r2SCAN+rVV10 run on amorphous HfO2 with 6.7 F per nm², C atom (bonded to H, 2 C and Hf; one of 5 alike) of intact adsorbed HfCp(NMe2)3, coverage 0.84 per nm² (remark: one small patch, and a learned potential made the glass; the surface is metastable, as it has a lower form) finished: C–H bond length = 1.08 angstrom, internuclear distance of the carbon-carbon bond = 1.41 angstrom, C–Hf bond length = 2.58 angstrom, Δz above the uppermost heavy atom of the adsorbate-free surface = 1.7 angstrom
r2SCAN+rVV10 run on SiO2(101) (α-cristobalite, 4.9 F nm⁻²), C atom (bonded to 2 H, N and C; C-N 1.46 Å, C-C 1.53 Å; one of 3 alike) of intact adsorbed Hf(NEtMe)4, 0.61 nm⁻² coverage finished: C–H bond length = 1.10 angstrom, Δz above the uppermost heavy atom of the adsorbate-free surface = 4.1 angstrom